r²SCAN+U run on Cu4FeTiO6 (space group C2/m) finished: magnetization M = 0.00 μB/atom
r²SCAN run on GaSiO₂ (space group P-6m2) finished: magnetization M = 0.00 μB/atom
r²SCAN run on full-Heusler TiFe₂Ge (space group Fm-3m) finished: magnetization M = 0.00 μB/atom
r²SCAN+rVV10 run on Be₃Sb₂P₄ (space group P-3m1) finished: magnetization M = 0.00 μB/atom
GGA-PBEsol run on Ti3V2N5 (space group P63/mmc) finished: magnetization M = 0.00 μB/atom
r²SCAN run on Ti₂AlN₃ (space group Immm) finished: magnetization M = 0.00 μB/atom
r²SCAN run on Sr3LaScN4 (space group C2/c) finished: magnetization M = 0.00 μB/atom
r²SCAN run on FeRe (space group P4/nmm) finished: magnetization M = 1.38 μB/atom
r²SCAN run on NbCrLi₂O₄ (space group P6₃/mmc) finished: magnetization M = 0.00 μB/atom
r²SCAN run on TaLaBa₂O₆ (space group Fm-3m) finished: magnetization M = 0.00 μB/atom
r²SCAN+U run on ScMo₂B₃O₉ (space group P-3c1) finished: magnetization M = 0.00 μB/atom
r²SCAN run on Cu₄Pd₃Co (space group Im-3m) (remark: the magnetic order is undecided) finished: magnetization M = 0.00 μB/atom
r²SCAN run on InMnCs₂F₆ (space group P4₂/mmc) finished: magnetization M = 0.00 μB/atom
r²SCAN+rVV10 run on WAlO₅ (space group P4/nmm) (remark: the magnetic order is undecided) finished: magnetization M = 0.14 μB/atom
r²SCAN run on VCaO₂ (space group R-3m) finished: magnetization M = 0.00 μB/atom
r²SCAN run on Fe4Ge3 (space group R-3m) finished: magnetization M = 0.00 μB/atom